{"compound": "orthorhombic Cu2CoPbSe4", "space_group": "Fmm2", "method": "optB88-vdW", "net magnetic moment μ [μB/atom]": 0.23}
{"compound": "rhombohedral PtNi3", "space_group": "R-3m", "method": "DFT-HSE06", "net magnetic moment μ [μB/atom]": 0.69, "experimental value": "Ni0.75Pt0.25 (alloy): saturation moment per atom = 0.44 μB"}
{"compound": "tetragonal EuOBr", "space_group": "P4/nmm", "method": "v2-sregTM", "net magnetic moment μ [μB/atom]": 2.00}
{"compound": "tetragonal CaCoF4", "space_group": "I41/a", "method": "DFT-r2SCAN", "net magnetic moment μ [μB/atom]": 0.50}